Relaxed structures from a DFT study of an O vacancy near the interface of monoclinic ZrO2(001) on amorphous SiO2

They can include metastable forms and reference structures, such as a clean host or a free molecule. Learned potentials proposed many of the starting structures, and made any amorphous part.

A periodic cell (O355Si78Zr100), relaxed in HSE06:
533
Lattice="11.6852 11.6515 0 -11.4247 11.6515 0 0 0 26.6745" pbc="T T T"
O -0.947 1.836 0.135
O 0.545 4.122 0.085
O 2.891 8.715 0.124
O -3.529 8.915 0.123
O 8.096 8.893 0.115
O -8.061 11.426 0.108
O 3.471 11.432 0.086
O 0.686 15.787 0.113
O 3.027 20.377 0.134
O 1.181 6.816 0.234
O -0.83 13.524 0.162
O 1.32 18.465 0.242
O -5.192 15.843 0.347
O 6.37 15.836 0.354
O 0.596 9.392 0.528
O -8.62 13.956 0.544
O 0.681 21 0.468
O -1.821 5.357 0.555
O 7.642 11.935 0.645
O 2.943 13.96 0.555
O -1.667 16.999 0.622
Zr -5.789 11.499 0.68
Zr 5.758 11.49 0.677
O -3.905 11.936 0.657
O -6.096 7.091 0.836
O 5.463 7.107 0.81
Zr 3.542 6.833 1.018
Zr -1.467 9.09 1.001
Zr 3.668 18.476 1.037
Zr -1.342 20.729 1.032
Zr -3.567 16.186 1.249
Zr 0.809 2.257 1.266
Zr -3.716 4.52 1.282
Zr 0.938 13.918 1.272
Zr 9.326 12.446 1.429
Zr -2.224 12.459 1.442
Zr -6.626 14.882 1.427
Zr 4.917 14.869 1.427
Zr 0.14 5.644 1.615
Zr -9.112 10.197 1.587
Zr 2.435 10.197 1.575
Zr 0.261 17.282 1.623
Zr 6.874 8.046 1.688
Zr -4.685 8.058 1.692
O 3.68 4.935 1.807
O -10.215 11.971 1.808
O 1.343 11.982 1.811
O 8.526 14.361 1.847
O 3.814 16.578 1.809
O -5.635 9.822 1.913
O 5.944 9.819 1.912
O -3.039 14.373 1.853
O -0.818 7.426 2.046
O -0.677 19.095 2.049
O -1.353 10.796 2.437
O 10.194 10.774 2.42
O -5.916 13.127 2.396
O 5.644 13.124 2.391
O -3.755 6.225 2.489
O -3.624 17.872 2.49
O 0.915 3.822 2.578
O -8.24 8.46 2.612
O 3.314 8.459 2.605
O 1.05 15.477 2.595
O -2.854 8.739 2.748
O -0.629 1.756 2.78
O 1.742 6.33 2.83
O 8.697 8.731 2.757
O -7.661 11.054 2.815
O 3.913 11.056 2.8
O -0.496 13.418 2.79
O 1.891 17.984 2.833
O -5.06 15.701 2.867
O 6.505 15.696 2.873
O -1.137 5.172 3.261
O 1.264 9.831 3.295
O -3.222 12.228 3.322
O 8.335 12.217 3.311
O -7.863 14.531 3.267
O 3.702 14.53 3.272
O -0.98 16.841 3.301
O 1.38 21.473 3.28
O -5.609 7.66 3.532
O 5.94 7.653 3.514
Zr 2.66 4.66 3.74
Zr -1.973 7.042 3.748
Zr -11.195 11.664 3.699
Zr 0.358 11.666 3.698
Zr -4.208 13.982 3.732
Zr 7.346 13.969 3.736
Zr 2.791 16.312 3.747
Zr -6.662 9.438 3.785
Zr 4.891 9.436 3.777
Zr -1.842 18.691 3.761
Zr -2.808 10.403 4.122
Zr 8.741 10.397 4.126
Zr -7.412 12.728 4.053
Zr 4.141 12.722 4.052
Zr -0.603 3.394 4.19
Zr -5.177 5.751 4.203
Zr 1.795 8.017 4.158
Zr -0.468 15.046 4.203
Zr -5.046 17.396 4.197
Zr 1.928 19.665 4.16
O -9.465 12.44 4.448
O 2.094 12.444 4.45
O 4.375 5.431 4.518
O -4.828 10.119 4.499
O 6.726 10.108 4.503
O 4.506 17.084 4.521
O -2.613 3.06 4.55
O -0.222 7.616 4.605
O -2.481 14.721 4.553
O -0.091 19.273 4.608
O 1.31 3.677 5.139
O -0.929 10.66 5.076
O 10.622 10.663 5.069
O -5.524 12.998 5.066
O 6.032 12.991 5.064
O -3.277 5.992 5.15
O -7.885 8.332 5.196
O 3.67 8.332 5.19
O 1.446 15.329 5.151
O -3.146 17.645 5.152
O -0.293 1.483 5.383
O 2.106 6.124 5.447
O -2.501 8.451 5.415
O -7.114 10.811 5.387
O 4.439 10.808 5.381
O -0.159 13.133 5.388
O -4.744 15.463 5.432
O 6.811 15.458 5.434
O -2.369 20.103 5.42
O 2.236 17.778 5.452
O 1.379 9.059 5.946
O -7.802 13.728 5.935
O 3.756 13.723 5.94
O 1.509 20.719 5.943
O -0.973 4.434 5.992
O -3.201 11.41 5.959
O 8.351 11.413 5.954
O -0.839 16.077 6.011
O -5.545 6.659 6.09
O 6.009 6.664 6.082
Zr 1.613 1.751 6.333
Zr -5.206 11.052 6.339
Zr 6.344 11.05 6.339
Zr 1.747 13.4 6.337
Zr -3 4.09 6.395
Zr 3.97 6.409 6.419
Zr -0.603 8.685 6.39
Zr -2.868 15.74 6.399
Zr 4.1 18.061 6.424
Zr -0.469 20.337 6.394
Zr -1.44 12.075 6.744
Zr 10.113 12.077 6.74
Zr -6.065 14.427 6.747
Zr 5.489 14.428 6.749
Zr 0.783 5.108 6.82
Zr -3.788 7.411 6.825
Zr -8.415 9.739 6.78
Zr 3.138 9.737 6.778
Zr 0.916 16.758 6.829
Zr -3.66 19.061 6.827
O -4.762 9.203 7.148
O -9.38 11.545 7.084
O 2.173 11.541 7.084
O 4.418 4.578 7.187
O 6.795 9.204 7.15
O -2.366 13.912 7.186
O 9.191 13.915 7.184
O 4.546 16.228 7.188
O -0.133 6.914 7.28
O 0 18.566 7.283
O -0.596 10.372 7.676
O -5.179 12.722 7.692
O 6.375 12.721 7.691
O -0.467 22.028 7.671
O 1.656 3.394 7.752
O -2.923 5.714 7.808
O -7.526 8.035 7.805
O 4.029 8.035 7.802
O 1.788 15.044 7.76
O -2.792 17.366 7.81
O 0.12 1.294 7.998
O -6.71 10.601 7.976
O 4.843 10.601 7.973
O 0.252 12.943 8.003
O -4.328 15.303 8.04
O 7.227 15.303 8.04
O 2.484 5.96 8.079
O -2.106 8.254 8.086
O 2.616 17.612 8.083
O -1.974 19.906 8.088
O 2.019 9.378 8.538
O 2.148 21.031 8.538
O -2.54 11.738 8.556
O 9.012 11.738 8.551
O -7.12 14.107 8.575
O 4.439 14.109 8.579
O -0.319 4.747 8.661
O -4.84 7.095 8.727
O 6.713 7.093 8.725
O -0.184 16.4 8.67
Zr -10.448 11.21 8.928
Zr 1.106 11.207 8.929
Zr 3.352 4.247 9.021
Zr -5.832 8.884 8.991
Zr 5.723 8.884 8.989
Zr -3.442 13.545 8.953
Zr 8.113 13.547 8.951
Zr 3.482 15.898 9.025
Zr -1.235 6.57 9.125
Zr -1.105 18.222 9.129
Zr -6.687 12.263 9.32
Zr 4.868 12.262 9.32
Zr 0.159 2.927 9.418
Zr -2.103 9.926 9.39
Zr 9.451 9.929 9.387
Zr 0.29 14.577 9.422
Zr -4.394 5.256 9.474
Zr 2.512 7.625 9.486
Zr -4.264 16.907 9.475
Zr 2.643 19.278 9.489
O -8.693 11.903 9.711
O 2.862 11.903 9.71
O -4.093 9.603 9.783
O 7.462 9.602 9.782
O -1.836 2.444 9.934
O -1.706 14.097 9.935
O -6.277 16.583 9.914
O 5.278 16.585 9.915
O 0.538 7.165 9.964
O 0.669 18.819 9.966
O -0.226 10.226 10.235
O -0.096 21.881 10.231
O -4.796 12.51 10.293
O 6.76 12.51 10.291
O 2.025 3.211 10.35
O -2.538 5.418 10.441
O -7.113 7.809 10.43
O 4.442 7.809 10.428
O 2.155 14.861 10.354
O -2.407 17.069 10.443
O 0.48 0.994 10.608
O -6.357 10.306 10.565
O 5.197 10.305 10.561
O 0.61 12.643 10.611
O -4.02 14.968 10.579
O 7.536 14.968 10.577
O 2.867 5.637 10.675
O 2.997 17.287 10.678
O -1.771 7.959 10.797
O -1.64 19.609 10.799
O 2.122 8.919 11.142
O -7.074 13.287 11.108
O 4.481 13.285 11.108
O 2.252 20.572 11.144
O -2.519 11.044 11.185
O 9.036 11.047 11.181
O -0.221 3.911 11.298
O -0.09 15.559 11.304
Zr -2.27 3.659 11.642
O -4.802 6.189 11.588
Zr -9.085 12.867 11.584
Zr 2.469 12.865 11.584
Zr -2.139 15.31 11.645
O -4.672 17.842 11.585
Zr 4.75 5.97 11.675
Zr -4.433 10.542 11.664
Zr 7.124 10.541 11.66
Zr 4.881 17.622 11.677
Zr 0.112 8.317 11.762
Zr -5.252 13.875 11.831
Zr 6.304 13.874 11.829
Zr 0.242 19.967 11.765
Zr -7.685 9.545 11.934
Zr 3.871 9.543 11.932
Zr -0.723 11.629 11.888
Zr 10.832 11.632 11.883
Zr 1.568 4.63 12.073
Zr 1.697 16.28 12.078
O -3.958 8.839 12.44
O 7.601 8.84 12.438
O -8.511 11.232 12.378
O 3.045 11.229 12.377
Zr -3.08 7.102 12.47
O -6.387 15.529 12.543
O 5.166 15.526 12.542
Zr -2.951 18.753 12.471
O 1.473 6.934 12.607
O 1.602 18.584 12.607
O -0.473 9.913 12.737
O -0.343 21.567 12.733
O 2.57 2.917 12.907
O -4.182 12.342 12.93
O 7.375 12.342 12.928
O -1.735 13.297 12.886
O 9.821 13.3 12.881
O 2.7 14.565 12.907
O -7.545 7.786 13.046
O 4.011 7.786 13.045
O -2.124 4.978 13.147
O -6.064 10.615 13.136
O 5.495 10.612 13.131
O -3.752 14.743 13.089
O 7.802 14.744 13.087
O -1.994 16.63 13.15
O -10.745 12.271 13.223
O 0.813 12.27 13.225
O 3.307 5.455 13.311
O -0.987 7.116 13.252
O 3.438 17.106 13.313
O -0.859 18.769 13.259
Si 2.728 6.944 13.622
Si -7.393 14.775 13.595
Si 4.162 14.768 13.591
Si 2.858 18.595 13.622
O 0.474 4.829 13.68
O -6.632 13.263 13.654
O 4.925 13.258 13.651
Si -3.138 13.37 13.702
Si 8.418 13.371 13.7
O 0.604 16.483 13.686
Si -0.882 5.621 13.989
Si -0.754 17.273 13.995
O 1.586 9.875 14.313
Si -6.38 11.715 14.28
Si 5.18 11.71 14.276
O 1.714 21.527 14.31
O -3.393 7.007 14.457
Si -10.744 11.336 14.53
Si 0.819 11.338 14.533
O -3.277 18.658 14.455
O 2.299 7.457 15.1
O -0.684 11.065 15.125
O 10.862 11.06 15.117
O -7.635 11.174 15.099
O 3.928 11.161 15.094
O -7.463 15.237 15.097
O 4.087 15.225 15.094
O 2.427 19.109 15.098
O -3.229 13.344 15.327
O 8.328 13.345 15.324
O -5.289 11.904 15.442
O 6.271 11.901 15.438
O -1.044 5.397 15.588
Si 1.633 8.855 15.587
O -0.921 17.047 15.594
Si 1.759 20.506 15.583
O 9.071 9.146 15.681
O -2.477 9.153 15.676
O -9.938 11.995 15.792
O 1.631 11.998 15.79
Si -3.213 7.708 15.885
Si -3.101 19.357 15.884
O 0.103 8.726 16.073
Si -1.093 9.838 16.112
O 0.228 20.376 16.064
Si -0.968 21.485 16.107
Si -8.641 11.186 16.343
Si 2.925 11.184 16.341
Si -4.532 13.036 16.293
Si 7.026 13.034 16.29
O -5.429 14.382 16.526
O 6.126 14.38 16.523
O -4.658 7.9 16.558
O 6.879 7.907 16.556
Si -6.82 15.236 16.564
Si 4.737 15.234 16.558
O -9.038 9.642 16.697
O 2.524 9.642 16.699
O 4.762 5.142 16.941
O 4.895 16.797 16.914
Si -1.169 5.857 17.131
O -2.385 6.913 17.057
Si -1.06 17.507 17.136
O -2.287 18.55 17.057
O -7.935 14.573 17.515
O 3.623 14.581 17.517
O 0.217 6.544 17.607
O -1.216 10.417 17.597
O 10.34 10.419 17.591
O -8.022 11.93 17.621
O 3.553 11.934 17.611
O 0.311 18.219 17.614
O -6.905 7.728 17.713
O -4.207 12.402 17.742
O 7.355 12.398 17.737
O 4.656 7.72 17.755
Si -5.408 8.36 17.893
Si 6.154 8.355 17.91
O 6.361 9.948 18.003
O -5.196 9.952 17.989
Si 4.356 17.841 18.035
Si 4.245 6.178 18.079
O -1.42 4.696 18.276
O 2.666 6.068 18.323
O -1.297 16.349 18.288
O 2.773 17.736 18.251
Si -8.358 13.308 18.408
Si 3.206 13.308 18.402
O 1.636 13.306 18.747
O 1.499 1.671 18.759
Si -4.482 11.169 18.785
Si 7.08 11.169 18.785
Si 1.201 6.424 18.877
Si 1.325 18.083 18.856
Si -1.425 10.711 19.157
Si 10.135 10.707 19.152
O 6.714 7.745 19.317
O -4.875 7.751 19.311
O 5.041 5.714 19.403
O -3.029 10.805 19.426
O 8.533 10.803 19.426
O 5.119 17.378 19.377
O -0.638 12.069 19.523
O 10.919 12.065 19.522
O 1.245 7.804 19.694
O -7.434 13.373 19.714
O 4.129 13.377 19.707
O 1.394 19.457 19.685
Si -0.759 4.407 19.761
O 0.617 5.261 19.838
Si -0.615 16.059 19.765
O 0.763 16.913 19.82
Si 0.381 1.474 19.917
O -5.551 11.512 19.947
O 6.018 11.523 19.948
Si 0.519 13.121 19.909
O -0.743 9.527 20.033
O -0.607 21.171 20.024
O -0.397 2.871 20.062
O -0.247 14.522 20.05
Si -5.393 6.486 20.172
Si 6.21 6.486 20.196
O -4.156 5.493 20.407
O -3.97 17.16 20.45
O -9.735 10.2 20.52
O 1.821 10.2 20.517
Si 0.699 9.02 20.578
Si 0.835 20.664 20.57
Si -6.596 12.454 20.735
Si 4.967 12.461 20.73
O -1.74 4.844 20.975
O -1.571 16.484 21.002
O -10.25 12.634 21.265
O 1.316 12.635 21.256
Si -3.198 5.024 21.616
O -6.056 6.881 21.605
O 5.55 6.883 21.631
Si -9.348 11.319 21.64
Si 2.219 11.321 21.633
O -7.746 11.644 21.586
O 3.821 11.645 21.576
O -5.628 13.419 21.579
O 5.929 13.43 21.577
Si -3.027 16.651 21.657
O 0.541 8.59 22.137
O -6.129 15.919 22.119
O 5.384 15.921 22.109
O 0.674 20.221 22.125
O -3.634 15.221 22.201
O 7.892 15.261 22.207
Si 6.382 14.694 22.448
Si -5.15 14.675 22.45
Si 5.125 5.765 22.723
Si 5.205 17.42 22.703
O -3.206 6.201 22.756
O -3.029 17.782 22.839
O -9.816 10.683 23.082
O 1.768 10.693 23.079
O 3.624 5.885 23.249
O 3.713 17.535 23.25
Si 0.778 9.441 23.491
Si 0.91 21.056 23.488
O -5.49 5.927 23.971
O -5.339 14.137 23.975
O 6.197 14.16 23.974
O -5.328 17.547 24.009
Si -4.073 6.664 24.062
O -0.633 9.966 24.053
Si -3.896 18.256 24.144
O -0.514 21.52 24.086
O -4.307 8.24 24.313
O 7.289 8.197 24.335
O 1.736 4.703 24.449
O 10.393 12.336 24.423
O -1.201 12.402 24.45
O -0.207 3 24.513
O 1.835 16.375 24.481
O -3.144 10.497 24.571
O 8.407 10.48 24.557
O -0.165 14.749 24.552
Si 3.248 5.195 24.671
O 1.354 8.499 24.673
O -7.862 13.104 24.678
O 3.677 13.123 24.674
Si 3.35 16.859 24.685
O 1.513 20.112 24.658
O -0.736 5.53 24.848
Si -1.628 10.896 24.897
Si 9.928 10.851 24.89
Si -6.584 14.1 24.984
Si 4.955 14.116 24.986
O -7.246 15.563 25.031
O 4.291 15.579 25.045
O -0.589 17.333 24.967
Si 0.352 4.384 25.15
Si 0.435 16.122 25.193
Si -0.34 1.618 25.294
Si -0.248 13.348 25.307
O -3.305 6.083 25.369
Si -4.157 9.491 25.353
Si 7.418 9.46 25.353
O -3.159 17.726 25.487
O -10.266 12.731 25.748
O 1.266 12.81 25.744
O 3.456 6.219 25.848
O 6.084 10.237 25.8
O -5.49 10.285 25.775
Si -1.767 6.258 25.855
O 3.586 17.893 25.851
Si -1.609 18.13 26.014
O -1.322 7.77 26.095
Si -8.632 12.758 26.066
Si 2.903 12.777 26.061
Si 1.393 8.298 26.273
Si 1.553 19.932 26.262
O -6.159 13.505 26.448
O 5.391 13.506 26.441
O 10.05 10.835 26.507
O -1.494 10.866 26.516
